Computed values

a free-standing (101) film of 8 cation layers cut from polar orthorhombic (Pca21) HfO2, polar axis c, 1×2 cell, with 1 × (F⁻ added on the positive face and O replaced by F on the negative face) per 73 Å² cell; r²SCAN+rVV10 (remark: not checked against measurements); effective coordination number in cation layer 1 (counted from the polarization's positive face) 5.2; effective coordination number in cation layer 2 (counted from the polarization's positive face) 6.4; effective coordination number in cation layer 3 (counted from the polarization's positive face) 6.7; effective coordination number in cation layer 4 (counted from the polarization's positive face) 6.7; effective coordination number in cation layer 5 (counted from the polarization's positive face) 6.7; effective coordination number in cation layer 6 (counted from the polarization's positive face) 6.8
isolated slab with 6 metal-atom layers built from bulk ferroelectric Pca21 ZrO<sub>2</sub> in the (001) orientation, c as polar axis, F⁻ addition and O → F exchange on the (+) and (−) surfaces respectively, 2 each per 27 Å² cell, surface polarity as cut; r²SCAN+rVV10 (remark: not checked against measurements; the film left that phase as it relaxed, and what it became depends on the search); effective coordination number in cation layer 1 (counted from the polarization's positive face) 6.0; effective coordination number in cation layer 2 (counted from the polarization's positive face) 6.7; effective coordination number in cation layer 3 (counted from the polarization's positive face) 6.7; effective coordination number in cation layer 4 (counted from the polarization's positive face) 6.7; effective coordination number in cation layer 5 (counted from the polarization's positive face) 6.7; effective coordination number in cation layer 6 (counted from the polarization's positive face) 6.0
isolated slab with 5 metal-atom layers built from bulk ferroelectric Pca21 Hf<sub>0.5</sub>Zr<sub>0.5</sub>O<sub>2</sub> in the (111) orientation, polar axis c, Hf and Zr in alternate planes, in-plane lattice relaxed, with areas as cut, bare; r²SCAN+rVV10 (remark: not checked against measurements); effective coordination number in cation layer 1 (counted from the polarization's positive face) 5.7; effective coordination number in cation layer 2 (counted from the polarization's positive face) 6.7; effective coordination number in cation layer 3 (counted from the polarization's positive face) 6.6; effective coordination number in cation layer 4 (counted from the polarization's positive face) 6.6; effective coordination number in cation layer 5 (counted from the polarization's positive face) 5.7